rVV10 gives the Br_S defect (site 4 of 4) in WMo3S8 (#187) (1 in 24) a computed gap between filled and empty levels of 0.000 eV. rev-vdW-DF2 predicts that Ag2GeWSe6 (#146) has a computed gap between filled and empty levels of 0.000 eV. DFT (r2SCAN) predicts that the F_i^× defect in lonsdaleite Ge (48-atom cell) has a computed gap between filled and empty levels of 0.000 eV. hybrid DFT (HSE06) gives a vanadium-on-zirconium substitution in ZrTiO4 (#13) (1 in 6) a computed gap between filled and empty levels of 3.160 eV, a net spin moment of the cell of 1 μB and a largest spin moment on one atom of 0.731 μB. HSEsol predicts that the Mg_Si defect (site 2 of 7) in Ge3Si7 (#8) (1 in 21) has a computed gap between filled and empty levels of 0.000 eV. PBE+D3(BJ) gives HfZrSe4 (P-3m1) a computed gap between filled and empty levels of 0.109 eV. PBEsol+D3 gives Ga2AlN2P (Cm) a computed gap between filled and empty levels of 0.000 eV. DFT (r2SCAN) predicts that the V_Sn^× defect in SnGe13Si2 (#156) (64-atom cell) (remark: doubtful: the moment doesn't fit the electron count, so bands are partly filled on this k-mesh) has a computed gap between filled and empty levels of 0.000 eV.